First-principles data

rhombohedral Sc₃In₃TiSe₈ (space group R3̄m) / PBEsol / shear modulus (Hill average) 28.18 GPa / Young's modulus (Hill average) 68.51 GPa / elastic constant C11 85.77 GPa / elastic constant C12 21.60 GPa / elastic constant C13 20.73 GPa / elastic constant C33 66.11 GPa
GaAl3Bi4 (space group P-4m2) / r2SCAN / density 6.345 g/cm³ / mean distance to the nearest neighbour 2.757 Å / lattice constant a 4.514 Å / lattice constant c 12.67 Å / mean distance from the Bi site to its 4 nearest neighbours 2.757 Å
hexagonal CsCaScF₆ (space group P6̄) / PBEsol / calculated band gap 5.9 eV
trigonal CsScCdF₆ (space group P312) / LDA / electron effective mass 0.64 electron masses
Ta2W2Mo (space group C2/m) / HSE06 / formation energy -0.1 eV per atom
trigonal NaIrS₂ (space group P3̄m1) / PET-OMAD-S (machine-learned potential) / elastic constant C44 24.78 GPa / Poisson's ratio (Hill average) 0.278 / longitudinal speed of sound in a polycrystal 4.388 km/s / transverse speed of sound in a polycrystal 2.432 km/s / elastic Debye temperature 309.0 K
tetragonal BaZnSi₂N₄ (space group I4̄) / vdW-DF (remark: doubtful: it includes the strain energy of another functional's geometry) / formation energy -0.9 eV per atom
Mn2Ge3S2Se3 (space group R3m), at 0.5 GPa / r2SCAN / lowest optical phonon at the zone centre (negative if imaginary) -73.48 cm⁻¹
PdSbSe (space group Pmn21) / PBEsol (remark: without LO-TO splitting) / highest zone-center phonon 199 cm⁻¹
AlB2-type CaSi2 (space group P6/mmm), at 10 GPa / BLYP / density of states within about 0.2 eV of the Fermi level 0.512 states/eV per atom / mean Fermi velocity 5.995 10⁵ m/s
tetragonal Pt₃Ni₂Ag (space group P4/mmm) / PBEsol / transverse speed of sound in a polycrystal 2.224 km/s / elastic Debye temperature 309.9 K
tetragonal LaY₃Ag₂ (space group P4/mmm) / r2SCAN / formation energy -0.2 eV per atom
Ga3NP2 (space group C222) / PET-OMAD-S+D3(BJ) (machine-learned potential) / mean lattice thermal conductivity at 300 K 48.06 W/(m K) / mean lattice thermal conductivity at 300 K with a single isotope of each element 50.00 W/(m K)
MgZrCd (space group P4/nmm) / HSE06 (remark: doubtful: it includes the strain energy of another functional's geometry) / formation energy -0.1 eV per atom
monoclinic ordered AgIn₀.₅Ga₀.₅SeTe (space group C2), (001) in-plane biaxial strain of +1% / PET-OMAD-S+D3(BJ) (machine-learned potential) / energy relative to the unstrained cell 1.276 meV/atom / mean in-plane stress, positive in tension 0.721 GPa
monoclinic La₆Te₄SO (space group C2/m), under 8 GPa pressure / OFR2 (remark: doubtful: the cell isn't fully relaxed) / volume 26 Å³ per atom